First-principles data

Crystal  Case  Theory  Remark  Isotropic hyperfine parameter a for zirconium-91 [MHz]
monoclinic ZrO₂  Cl_O–Sc_Zr complex, charge -1, spin 1/2, on the O site with 3 Zr at a mean 2.09 Å, about C1 symmetry, nucleus: Zr with 7 O at 2.05 to 2.30 Å, 3.29 Å from the atom with the most spin  DD-PBE0 on HSE06 geometries  hardly checked against measurements for such a metal; much of the isotropic part may be the PAW potential's error; the isotropic part is numerically unsure by about 3 MHz; the orbital term is left out, and may be large; the isotropic part lacks core polarization  5.69